Calculated properties

PET-MAD-S 1.6 (machine-learned potential) predicts that BeZn3S4 (P-43m) has a cell volume per atom of 18.2 Å³/atom.

DFT (PBEsol) gives V3CoN2 (P6_3/mmc) a cell volume per atom of 9.7 Å³/atom.

DFT (PBEsol) predicts that Pt2Co4Pd (R3m) has a cell volume per atom of 12.7 Å³/atom.

DFT (PBEsol) gives Mn2FeAs (F-43m) (uniaxial strain ε = -0.5% along [111]) a cell volume per atom of 11.2 Å³/atom.

SevenNet-l3i5 (machine-learned potential) gives Mn3Sn2S2 (R-3m) a cell volume per atom of 16.9 Å³/atom.

PET-OMat-S (machine-learned potential) predicts that Cd3SeTe2 (P-3m1) has a cell volume per atom of 27.1 Å³/atom.

SOGGA predicts that Hf4Ti2SiGe3 (Amm2) (uniaxial strain ε = +1.2% along [100]) has a cell volume per atom of 17.3 Å³/atom.

HSE06 hybrid DFT gives KLiMoO4 (I-4) a cell volume per atom of 19.2 Å³/atom.